Calculated properties

formula & symmetry & theory & remark & mean electron mass [electron masses] \\
\hline
CdZn2SeTeS & Cm, no. 8 & r2SCAN meta-GGA & - & 0.13 \\
ordered BeSe$_{0.5}$Te$_{0.5}$ & I$\bar{4}$2d & PBEsol+D3(BJ) & doubtful & 0.30 \\
CdAgPO$_4$ & I$\bar{4}$ & r2SCAN+D3(BJ) & - & 0.42 \\
In$_2$PdClBr$_3$ & Amm2 & BLYP & - & 0.91 \\
ordered ZnAl$_{0.5}$Ga$_{1.5}$O$_4$ & R$\bar{3}$m & r2SCAN+D4 & - & 0.29 \\
In2Al3P3As2 & R3m & r2SCAN meta-GGA & - & 0.36 \\
Ba$_2$AuAs & R$\bar{3}$m & DFT (PBEsol) & - & 0.23 \\
NaYLuF7 & Amm2 & DFT (PBEsol) & - & 0.62 \\
MgAg$_2$SiSSe$_3$ & Cm & HLE17 & - & 0.25 \\
Ca$_2$Sn$_3$PbTe$_6$ & C2 & r2SCAN meta-GGA & doubtful & 0.14 \\
Be$_3$MgS$_3$Se & P3m1 & DFT (PBEsol) & - & 0.52 \\
ordered CdS$_{0.5}$Te$_{0.5}$ & P3m1 & SCAN & - & 0.10 \\
Ga$_2$AlPAs$_2$ & P3m1 & r2SCAN meta-GGA & - & 0.09 \\
BaSrCdTeO6 & Cm & DFT (PBEsol) & - & 0.36 \\
NaLuSb$_2$O$_6$ & R3 & GAM & - & 0.50 \\
Rb$_2$PoCl$_6$ & Fm$\bar{3}$m & DFT-LDA & - & 0.43 \\
AuGaS$_2$ & R$\bar{3}$m & r2SCAN meta-GGA & - & 0.26 \\
Ca2AuN & R3m, No. 160 & r2SCAN meta-GGA & - & 0.18 \\
ordered Mg$_{0.2}$Zn$_{0.8}$S$_{0.6}$Te$_{0.4}$ & I$\bar{4}$m2 & r2SCAN meta-GGA & - & 0.18 \\
Al$_2$SSe$_2$ & I4$_1$md & r2SCAN meta-GGA & - & 0.41 \\
Cs2KIrBr6 & Fm-3m & AM05 & - & 0.61 \\
ordered PbZnS$_{1.5}$Te$_{0.5}$ & P3m1 & WC & doubtful: the gap is so narrow that the bands may be inverted & 0.41 \\
KGaSi & P6$_3$/mmc & mBEEF & - & 0.36 \\
Zn3V2O8 & P-1 & HISS & - & 2.20 \\
NaCuS & P-6m2 & revTPSS & doubtful: the gap is so narrow that the bands may be inverted & 0.09 \\
Ga$_3$Al$_4$P$_6$As & R3m & r2SCAN+rVV10 & - & 0.34 \\
Ga$_6$ScAlO$_{12}$ & R$\bar{3}$ & WC & - & 0.27 \\
CaCd$_2$Zn$_2$S$_5$ & R3m & optB88-vdW & - & 0.16 \\
In$_2$Al$_5$P$_4$As$_3$ & R3m & HSE06 hybrid DFT & - & 0.33 \\
GaTaO$_4$ & C2/m & vdW-DF & doubtful & 1.48 \\
CsCa$_4$As$_3$ & P4/mmm & r2SCAN meta-GGA & - & 0.46 \\
ordered Cs$_{0.4}$Rb$_{0.6}$H & C2/m & DFT (PBEsol) & doubtful & 0.50 \\